DFT results

crystal & symmetry & system & theory & remark & result \\
\hline
bilayer of GaSe-type GaInSe2 (Se-In-Ga-Se from the bottom) on GaSe-type GaInSe2 (Se-Ga-In-Se from the bottom) in AbbA BccB stacking & - & stacking order: bottom → top, anions: uppercase & HSE06-D3(BJ) on r2SCAN+rVV10 geometries & not checked against measurements & Δφ (electrostatic potential in vacuum, above minus below) -5.4 mV \\
Rh & Fm$\bar{3}$m & atomic C_ads on the (111) face, stepped (332) surface (no reconstruction), 12.3 Å wide terraces, B step, close-packed with a triangular microfacet, step-adsorbed C in an fcc hollow, linear density one C per 8.0 Å along the step, 1 step-foot Rh + 2 terrace Rh neighbours & PBEsol & not checked against measurements; on a coarse k-mesh; may be a saddle & E − E(most stable step site) 0.82 eV \\
a Ga vacancy near the interface of Si3N4 on the polar faces of Al0.25Ga0.75N & - & 3.9 Å into the Al0.25Ga0.75N from interface 2, the N face, (000-1), of Al0.25Ga0.75N against Si3N4, at a site bonded to 4 N & TASK & one site in one model; the defect moves or rebonds away from this site; the same calculation in HSE06 missed its lab check & effective correlation energy U (negative for negative-U behavior), charge state +3 0.73 eV; effective correlation energy U (negative for negative-U behavior), charge state +2 -0.92 eV; effective correlation energy U (negative for negative-U behavior), charge state +1 0.79 eV \\
amorphous In-Zn oxide (In:Zn = 1:3) & - & O atom (neighbours Zn at 1.91 Å (which has 4 O), Zn at 1.98 Å (4 O), Zn at 2.01 Å (4 O), Zn at 2.20 Å (4 O); 2.67 Å from the defect) at interstitial H (charge -1; as H on metal; nearest metals Zn at 1.6 Å, Zn at 2.4 Å, Zn at 2.4 Å, Zn at 2.7 Å and Zn at 3.2 Å) & LAK on r2SCAN geometries & such values missed their lab check; a learned potential made the glass; usually not the lowest form at this charge; includes a lasting rearrangement of the glass & ¹⁷O quadrupolar coupling constant C_Q -1.95 MHz; EFG tensor asymmetry 0.28 \\